AM05 predicts that In substituting for Si in ZrSiC2 in R3m (1 in 7) (remark: doubtful) has a total spin moment per cell of 0.133 μ_B and a largest on-site spin moment of 0.007 μ_B.
LDA gives neutral V_As in zinc-blende GaAs in F-43m (32-atom supercell) (remark: doubtful) a total spin moment per cell of 0.001 μ_B and a largest on-site spin moment of 0.000 μ_B.
PBEsol gives neutral V_P (next to 4 Nb and 2 Ta) in NbTaP2 in Imm2 (36-atom supercell) (remark: doubtful) a total spin moment per cell of 0.001 μ_B and a largest on-site spin moment of 0.000 μ_B.
PBEsol predicts that neutral In_P in AlInPAs in R3m (28-atom supercell) (remark: doubtful: the moment doesn't fit the electron count, so bands are partly filled on this k-mesh) has a total spin moment per cell of 0.636 μ_B and a largest on-site spin moment of 0.044 μ_B.
r2SCAN predicts that neutral B_As in cristobalite-type BAsO4 (30-atom supercell) has a total spin moment per cell of 2 μ_B and a largest on-site spin moment of 0.410 μ_B.
PBE predicts that Ir_Ru in RuLiF6 in R-3 (1 of 4 replaced) has a total spin moment per cell of 11 μ_B and a largest on-site spin moment of 2.084 μ_B.
PBE predicts that a vanadium substitutional on hafnium in Hf2PbSrO6 in I-42m (1 of 8 replaced) has a total spin moment per cell of 1 μ_B and a largest on-site spin moment of 1.060 μ_B.
PBEsol predicts that neutral V_Cr in FeCrO3 in R32 (40-atom supercell) has a total spin moment per cell of 0.002 μ_B and a largest on-site spin moment of 3.559 μ_B.
PBEsol gives neutral Cu_i in FePI in Pmn21 (24-atom supercell) (remark: doubtful) a total spin moment per cell of 0.265 μ_B and a largest on-site spin moment of 0.049 μ_B.
PBE gives Cl_S in pyrite-type CdS2 (6.25% Cl substitution) (remark: doubtful) a total spin moment per cell of 0.999 μ_B.
LDA predicts that C_N (site 1 of 3) in Al2NP in P3m1 (1 of 9 replaced) (remark: doubtful) has a total spin moment per cell of 0.399 μ_B and a largest on-site spin moment of 0.046 μ_B.
LDA predicts that a neutral H interstitial in SiO2 in P1 (24-atom cell) has a total spin moment per cell of 1 μ_B and a largest on-site spin moment of 0.355 μ_B.
PBEsol gives Sb_Te (site 2 of 2) in Pb4SeTe3 in P4/mmm (8.33% Sb substitution) (remark: doubtful) a total spin moment per cell of 0.451 μ_B and a largest on-site spin moment of 0.049 μ_B.
LAK gives N_O (next to 2 Ge and 1 Hf) in HfGe2SiO8 in Cmmm (12.5% N substitution) a total spin moment per cell of 1 μ_B and a largest on-site spin moment of 0.600 μ_B.
PBE+D3(BJ) gives neutral I_i in CsCl-type CsI (32-atom supercell) (remark: doubtful) a total spin moment per cell of 1 μ_B.
revPBE+D3(BJ) predicts that Ga_Ge (site 1 of 2) in SnGeSiN4 in Pm (1 of 4 replaced) (remark: doubtful: the moment doesn't fit the electron count, so bands are partly filled on this k-mesh) has a total spin moment per cell of 0.733 μ_B and a largest on-site spin moment of 0.353 μ_B.
PBE predicts that a neutral Cs vacancy in hexagonal CsNiF3 in P63/mmc (30-atom cell) has a total spin moment per cell of 13 μ_B and a largest on-site spin moment of 1.735 μ_B.
PBEsol gives Si substituting for Ga (site 4 of 6) in Ga6PAs5 in P3m1 (1 in 18) (remark: doubtful: the moment doesn't fit the electron count, so bands are partly filled on this k-mesh) a total spin moment per cell of 0.557 μ_B and a largest on-site spin moment of 0.039 μ_B.
PBE predicts that Yb_Eu in EuTe in I4/mmm (doped with 25% ytterbium and biaxially strained by -2% in the (001) plane) (remark: 4f moments left out) has a total spin moment per cell of 20.96 μ_B and a largest on-site spin moment of 6.609 μ_B.
PBE predicts that a vanadium substitutional on germanium in GeSiO4 in C2221 (1 of 4 replaced) has a total spin moment per cell of 1 μ_B and a largest on-site spin moment of 0.996 μ_B.
r2SCAN predicts that neutral F_i in ZrGeO4 in P4/nbm (24-atom supercell) has a total spin moment per cell of 0.997 μ_B and a largest on-site spin moment of 0.067 μ_B.
PBE predicts that Cu substituting for Zn in Na2ZnGeO4 in C2/m (1 in 4) has a total spin moment per cell of 1 μ_B and a largest on-site spin moment of 0.578 μ_B.
r2SCAN predicts that Ga_Zn in perovskite ZnKF3 (25% Ga substitution) (remark: doubtful: the moment doesn't fit the electron count, so bands are partly filled on this k-mesh) has a total spin moment per cell of 0.594 μ_B and a largest on-site spin moment of 0.282 μ_B.
r2SCAN predicts that Pb_Na in FeNaO2 in C2/m (1 of 8 replaced) (remark: doubtful) has a total spin moment per cell of 0.317 μ_B and a largest on-site spin moment of 4.037 μ_B.